{"formula": "zinc-blende ZnS", "sg": "F-43m", "case": "V_S, total spin moment of 0 μB in the 0 charge state and 1 μB in the -1 charge state", "xc": "HSE", "configuration-coordinate difference ΔQ between the q = 0 and q = -1 equilibrium geometries [amu^½ Å]": 5.73, "largest atomic displacement between the 0 and -1 charge states [Å]": 0.30}